First-principles data

1. In2AlGaS2Se2 in Pm, No. 6: rVV10 heat of formation -0.63 eV per atom
2. tungsten vanadium silicide (WV2Si6) in C222, No. 21: PET-OMAD-S (machine-learned potential) incompressibility 190 GPa
3. HfCrSi2C4 in P3m1, No. 156: MACE-MPA-0 (machine-learned potential) (remark: doubtful: the cell is unstable against strain in DFT) G_VRH 32.56 GPa, aggregate Young's modulus Y (VRH) 91.41 GPa, single-crystal elastic constant C11 276.9 GPa, single-crystal elastic constant C12 107.9 GPa, single-crystal elastic constant C13 92.82 GPa, single-crystal elastic constant C33 283.9 GPa
4. CaS (calcium monosulfide) in P63/mmc, No. 194, +1% uniaxial strain along [11-20]: DFT-PBEsol calculated direct gap Eg,dir 2.620 eV [expt.: unstrained CaS (phase not stated): smallest direct gap 5.34 eV (2 K, at X)]